DFT results

- reaction MoO2(acac)2* → MoO2(CH3C(O)CHC(CH2)O)(acac)* + H* on Mo(321) precovered with 7.8 H per nm², 1.67 nm² cell, acac: acetylacetonate: harmonic transition-state theory on RPBE//rev-vdW-DF2 (remark: the barrier may be far too high, as the path may not begin at the reactant's lowest pose; may be too fast, as any rise to the separated fragments isn't counted; further bonds break past the saddle) log10 of the forward rate constant in s⁻¹ (200 °C) 4.4, log10 of the forward rate constant in s⁻¹ (300 °C) 5.9, log10 of the forward rate constant in s⁻¹ (400 °C) 7.0, log10 of the reaction probability per collision from the gas (300 °C, if the layer doesn't block it) 0.0
- the reaction Rh(acac)3* → Rh(acac)2* + acac* on Rh(111) precovered with 23.5 B per nm², 1.57 nm² cell, acac: acetylacetonate: harmonic transition-state theory on rev-vdW-DF2 (remark: this method missed its lab check on clean surfaces' barriers; the surface itself rearranges; the layer has a lower arrangement that the search missed; the search may have missed a lower arrangement of the layer; DFT didn't follow the whole path; may be too fast, as any rise to the separated fragments isn't counted) log10 of the forward rate constant in s⁻¹ (200 °C) 3.2, log10 of the forward rate constant in s⁻¹ (300 °C) 4.9, log10 of the forward rate constant in s⁻¹ (400 °C) 6.1
- the reaction Ni(acac)2* → Ni(acac)* + acac* on Al/Ni-terminated NiAl(110) precovered with 1.8 CH3CH(CH2)CH3 per nm², 1.64 nm² cell, acac: acetylacetonate: harmonic transition-state theory on rev-vdW-DF2 (remark: this method missed its lab check on clean surfaces' barriers; the barrier may be far too high, as the top wasn't joined to the reactant; no saddle, as the path falls straight to the products; may be too fast, as any rise to the separated fragments isn't counted) log10 of the forward rate constant in s⁻¹ (200 °C) 8.2, log10 of the forward rate constant in s⁻¹ (300 °C) 8.9, log10 of the forward rate constant in s⁻¹ (400 °C) 9.4, log10 of the reaction probability per collision from the gas (300 °C, if the layer doesn't block it) 0.0
- HCOOH(ads) → CHOH(ads) + O(ads) on Me-amd-precovered (2.5 nm⁻²) Ir(111), 1.61 nm² cell, Me-amd: N,N'-dimethylacetamidinate: harmonic transition-state theory on r²SCAN+rVV10//rev-vdW-DF2 (remark: the same calculation in rev-vdW-DF2 missed its lab check on clean surfaces' barriers) log10 of the forward rate constant in s⁻¹ (200 °C) 2.0, log10 of the forward rate constant in s⁻¹ (300 °C) 3.5, log10 of the forward rate constant in s⁻¹ (400 °C) 4.5, log10 of the backward rate constant in s⁻¹ (300 °C, per site at unit coverages) 7.8
- surface reaction Al(CH₂CHCH₂)(N(CH₃)₂)(ads) → Al(CH₂CHCH₂)(ads) + N(CH₃)₂(ads) on Ni₂Al₃(101̄1) with Al termination: harmonic transition-state theory on rev-vdW-DF2 (remark: this method missed its lab check on barriers) log10 of the forward rate constant in s⁻¹ (200 °C) 4.8, log10 of the forward rate constant in s⁻¹ (300 °C) 6.3, log10 of the forward rate constant in s⁻¹ (400 °C) 7.3, log10 of the backward rate constant in s⁻¹ (300 °C, per site at unit coverages) 8.0
- the reaction Ru(cod)(CO)3* → Ru(cyclo[CCH2CH2CHCHCH2CH2CH])(CO)3* + H* on Ru(0001) precovered with 7.5 CO per nm², 1.59 nm² cell, cod: 1,5-cyclooctadiene: harmonic transition-state theory on RPBE//rev-vdW-DF2 (remark: a ligand is bound by another atom than usual; may be too fast, as any rise to the separated fragments isn't counted; the reactant is unbound in this method, so this means little) log10 of the forward rate constant in s⁻¹ (200 °C) 4.0, log10 of the forward rate constant in s⁻¹ (300 °C) 5.5, log10 of the forward rate constant in s⁻¹ (400 °C) 6.5
- elementary step SiH₃N(C(CH₃)(NCH₃))(CH₃)* → H* + SiH₂N(C(CH₃)(NCH₃))(CH₃)* on Ni/Si-terminated NiSi(010), axis setting b < a < c: harmonic transition-state theory on rev-vdW-DF2 (remark: this method missed its lab check on barriers; it probably has a faster way to split) log10 of the forward rate constant in s⁻¹ (200 °C) 12.2, log10 of the forward rate constant in s⁻¹ (300 °C) 12.2, log10 of the forward rate constant in s⁻¹ (400 °C) 12.3, log10 of the backward rate constant in s⁻¹ (300 °C, per site at unit coverages) 5.2, log10 of the reaction probability per collision from the gas (300 °C) 0.0
- reaction Al(N(CH3)2)Cl* → Al(N(CH3)2)* + Cl* on Al/Cu-terminated η2-CuAl(001) (axes b < c < a): harmonic transition-state theory on rev-vdW-DF2 (remark: this method missed its lab check on barriers) log10 of the forward rate constant in s⁻¹ (200 °C) 5.6, log10 of the forward rate constant in s⁻¹ (300 °C) 6.8, log10 of the forward rate constant in s⁻¹ (400 °C) 7.6, log10 of the backward rate constant in s⁻¹ (300 °C, per site at unit coverages) 8.5
- surface reaction SiCl₄* → SiCl₃* + Cl* on the silicon-terminated (111) face of C54-phase TiSi₂ at an initial CH₃ coverage of 8.8 per nm², 1.36 nm² cell: harmonic transition-state theory on RPBE//rev-vdW-DF2 (remark: the surface itself rearranges; may include a further rebuilding of the surface; the barrier may be too low, as DFT didn't follow the whole path; may be too fast, as any rise to the separated fragments isn't counted; the reactant is unbound in this method, so this means little) log10 of the forward rate constant in s⁻¹ (200 °C) -9.6, log10 of the forward rate constant in s⁻¹ (300 °C) -5.7, log10 of the forward rate constant in s⁻¹ (400 °C) -2.9
- elementary step ZrCl₄(ads) + AlI₂(ads) → AlClI₂(ads) + ZrCl₃(ads) on Al-terminated D0_23 ZrAl₃(110): harmonic transition-state theory on rev-vdW-DF2 (remark: this method missed its lab check on barriers; close to its periodic image, so may depend on the cell's size) log10 of the forward rate constant in s⁻¹ (200 °C, per site at unit coverages) 1.4, log10 of the forward rate constant in s⁻¹ (300 °C, per site at unit coverages) 3.5, log10 of the forward rate constant in s⁻¹ (400 °C, per site at unit coverages) 4.9, log10 of the backward rate constant in s⁻¹ (300 °C, per site at unit coverages) 7.8
- dissociation of adsorbed RuH₂(PF₃)₄ into adsorbed RuH(PF₃)₄ and H on the Al/Ru-terminated RuAl(110) surface: harmonic transition-state theory on RPBE//rev-vdW-DF2 (remark: a pose with a barely broken bond is lower; an earlier saddle may be higher; further bonds break past the saddle; the reactant is unbound in this method, so this means little) log10 of the forward rate constant in s⁻¹ (200 °C) 11.2, log10 of the forward rate constant in s⁻¹ (300 °C) 11.5, log10 of the forward rate constant in s⁻¹ (400 °C) 11.7
- Al(C₂H₅)₃* → Al(C₂H₅)₂* + C₂H₅* step on Al-terminated Al₃Ta(110) already holding 7.2 CH₃* per nm², 1.4 nm² cell: harmonic transition-state theory on optB88-vdW//rev-vdW-DF2 (remark: the same calculation in rev-vdW-DF2 missed its lab check on clean surfaces' barriers; it may split as it lands; the layer has a lower arrangement that the search missed; only an estimate, as no saddle converged; may be too fast, as any rise to the separated fragments isn't counted) log10 of the forward rate constant in s⁻¹ (200 °C) -9.2, log10 of the forward rate constant in s⁻¹ (300 °C) -5.8, log10 of the forward rate constant in s⁻¹ (400 °C) -3.4
- reaction CH3* → CH2* + H* on Si-terminated CoSi2(111) precovered with 5.4 CH3 per nm², 1.12 nm² cell: harmonic transition-state theory on RPBE//rev-vdW-DF2 (remark: the surface itself rearranges; the layer rearranges into a lower form than its reference; counts from the reactant's rearranged layer) log10 of the forward rate constant in s⁻¹ (200 °C) 1.5, log10 of the forward rate constant in s⁻¹ (300 °C) 3.5, log10 of the forward rate constant in s⁻¹ (400 °C) 4.9